Computed values

With MACE-MPA-0 (machine-learned potential), we obtain for antiperovskite SnSr3O (Pm-3m) (-1% (001) biaxial strain) a volume of 27.1 Å³ per atom.
With r2SCAN+D3(BJ)-ATM+SOC, we obtain for C4H20B4Cl2N2O6 (P-1) (under 3 GPa) a volume of 8.0 Å³ per atom.
Calculations on Ga7P5Sb2 (R3m) (-0.75% (10-10) biaxial strain) with GGA-PBEsol yield a volume of 22.2 Å³ per atom.
Calculations on Sr2ZnPBi (P21/m) with GGA-PBEsol yield a volume of 29.9 Å³ per atom.